Simulation summary

- InGaZnO<sub>4</sub> with an amorphous structure, Zn atom (bonded to 5 O; 3.73 Å from the defect) at an O vacancy (charge +2; the missing O was bonded to 1 In, 1 Ga and 2 Zn; nearest metals Ga at 2.0 Å, Zn at 2.1 Å, Zn at 2.2 Å, In at 2.4 Å and Ga at 3.5 Å): HSE06 on r²SCAN geometries (remark: such values missed their lab check; a learned potential made the glass) quadrupole coupling C_Q of ⁶⁷Zn -22.0 MHz